Calculated properties

nickel disilicide in No. 225, Agᵢ migration by r²SCAN -> Bader charge of Ag in the lowest-energy configuration -0.20 e, magnetic moment of Ag in the lowest-energy state 0 μ_B, relaxation volume in the lowest-energy state 20.4 Å³, d_min(Ag-Si) in the lowest-energy configuration 2.48 Å, d_min(Ag-Ni) in the lowest-energy configuration 2.53 Å
reaction Ni(dmap)2* → Ni(CH3N(CH3)CH2C(CH3)O)(dmap)* + H* on Al/Ni-terminated NiAl(110) precovered with 12.2 Al per nm², 1.64 nm² cell, dmap: 1-dimethylamino-2-propoxide by r2SCAN+rVV10//rev-vdW-DF2 (remark: the same calculation in rev-vdW-DF2 missed its lab check on clean surfaces' barriers; only an estimate, as no saddle converged; further bonds break past the saddle) -> activation energy from the adsorbed reactant 1.60 eV, transition-state energy relative to the gas-phase reactant -1.19 eV